First-principles data

crystal	system	method	remark	core-level Zn 2p3/2 binding energy (from the vacuum level of the adsorbate-free surface, calibrated to one measured line) [eV]
fluorinated wurtzite-phase ZnO(10-10) carrying 11.9 F/nm²	surface Zn atom (bonded to O and 2 F, and to N of the adsorbate; 0.2 Å below the adsorbate-free surface's top heavy atom) beside intact adsorbed pyridine, surface coverage 0.75 nm⁻²	r2SCAN ΔSCF on r2SCAN+rVV10 geometries	its lab check passed, but had no case like this; the surface is metastable, as it has a lower form; its calibration, in a metal, may not carry over; a bond of the surface opens	1028.32